SnAt2, In substituting for Sn in a sheet, 1 in 12
functional: DFT (PBEsol)
ionisation energy: 4.79 eV

ScSiSe3 (R-3, rhombohedral), 2D form, 2L
functional: HSE12
ionisation energy: 6.95 eV

La2PbI2 (P-3m1), sheet, 1 layer
functional: HLE17
ionisation energy: 5.73 eV

CsVMo2O8, thin film exposing the (10-10) face, with a thickness of about 15 Å
functional: HISS
ionisation energy: 5.61 eV